Q: What does DFT (r2SCAN) give for ilmenite AgSbO₃ (space group R-3, #148)?
A: The static k value is 10.4.

Task: estimate the a calculation of effective masses (r²SCAN on HSE06's structure, without spin-orbit coupling) result for TlGa₃O₆ (space group Cm, #8).
Answer: average effective mass of holes 3.90 m₀, electron density-of-states effective mass 0.22 m₀, electron effective mass in the lightest direction 0.21 m₀, electron effective mass in the heaviest direction 0.24 m₀, energy separation to the next conduction band at the CBM 3.74 eV and hole DOS mass 10.05 m₀

Task: estimate the DFT (r2SCAN) result for LiTlCdS2 (space group R3m).
Answer: mean atomic volume 23.2 Å^3/atom

Task: estimate the r²SCAN+rVV10 result for Ag3AuTe2 (space group I4132).
Answer: theoretical density 9.25 g/cm3, energy above the convex hull of competing phases 1 meV atom⁻¹ and E_coh 3.13 eV per atom
In the lab, it shows a density of 8.92 g/cm³ (petzite).